r²SCAN with HSE06 band edges run on C-type Sc₂O₃, Si substitutional on Sc (SiSc), 24d site, coordinated by 6 O at 2.12 Å on average, elemental reservoirs (remark: not checked against measurements) finished: defect formation energy at mid-gap = 3.29 eV, stable charge state q at midgap E_F = 1 e
hybrid DFT (HSE06) run on monoclinic As₂Se₃, P substitutional on As (PAs), 3-fold Se-coordinated 4e site, d_avg = 2.42 Å, each μ fixed at its elemental-phase value (remark: not checked against measurements) finished: defect formation energy at mid-gap = 0.15 eV, stable charge state q at midgap E_F = 0.00 e, formation energy at the VBM for charge state 0 = 0.15 eV
rev-vdW-DF2 with HSE06 band edges run on 2H-MoSe₂, Ga substitutional on Mo (GaMo), using elemental reference phases for the atomic chemical potentials (remark: not checked against measurements) finished: defect formation energy at mid-gap = 3.69 eV, stable charge state q at midgap E_F = -1 e
rev-vdW-DF2 with HSE06 band edges run on B4 ZnO, Zr substitutional on Zn (ZrZn), using elemental reference phases for the atomic chemical potentials (remark: not checked against measurements) finished: defect formation energy at mid-gap = -5.23 eV, stable charge state q at midgap E_F = 2 e
rev-vdW-DF2 with HSE06 band edges run on anatase TiO₂ (space group I4₁/amd), interstitial Zn atom (Znᵢ), using elemental reference phases for the atomic chemical potentials (remark: a lower state may be missing; not checked against measurements) finished: defect formation energy at mid-gap = -1.70 eV, stable charge state q at midgap E_F = 2 e
hybrid DFT (HSE06) run on ferroelectric NbLiO₃ (space group R3c), Y substitutional on Nb (YNb), using elemental reference phases for the atomic chemical potentials (remark: a hybrid suits this metal reservoir poorly; not checked against measurements) finished: defect formation energy at mid-gap = 0.94 eV, stable charge state q at midgap E_F = -2 e, formation energy at the VBM for charge state +4 = -2.13 eV, formation energy at the VBM for charge state +2 = 0.33 eV, formation energy at the VBM for charge state -2 = 6.17 eV
rev-vdW-DF2 with HSE06 band edges run on rutile SnO₂, interstitial N atom (Nᵢ), using elemental reference phases for the atomic chemical potentials (remark: a lower state may be missing; not checked against measurements) finished: defect formation energy at mid-gap = 4.66 eV, stable charge state q at midgap E_F = 2 e
r²SCAN+rVV10 with HSE06 band edges run on tetragonal SnO, Y substitutional on Sn (YSn), using elemental reference phases for the atomic chemical potentials (remark: an unsure finite-size correction; not checked against measurements) finished: defect formation energy at mid-gap = -3.94 eV, stable charge state q at midgap E_F = 1 e
rev-vdW-DF2 with HSE06 band edges run on zinc-blende InSb (space group F-43m), interstitial Cl, with the pure elements as reservoirs (remark: an unsure finite-size correction; a lower state may be missing; not checked against measurements) finished: defect formation energy at mid-gap = -0.22 eV, stable charge state q at midgap E_F = 1 e
hybrid DFT (HSE06) run on wurtzite InN (space group P63mc), interstitial Ru, with the pure elements as reservoirs (remark: an unsure finite-size correction; a lower state may be missing; a hybrid suits this metal reservoir poorly; not checked against measurements) finished: defect formation energy at mid-gap = 2.71 eV, stable charge state q at midgap E_F = 3 e, formation energy at the VBM for charge state +3 = 1.69 eV, formation energy at the VBM for charge state +2 = 2.05 eV
rev-vdW-DF2 with HSE06 band edges run on orthorhombic ZrHfO₄ (space group Cmmm), C substitutional on O (CO), site 4g, 1 × Hf + 2 × Zr, mean distance 2.10 Å, all Δμ = 0 relative to the elemental phases (remark: not checked against measurements) finished: defect formation energy at mid-gap = 8.85 eV, stable charge state q at midgap E_F = 4 e
rev-vdW-DF2 with HSE06 band edges run on diamond cubic Si (space group Fd-3m), interstitial Ru, with the pure elements as reservoirs (remark: a lower state may be missing; not checked against measurements) finished: defect formation energy at mid-gap = 1.80 eV, stable charge state q at midgap E_F = 0.00 e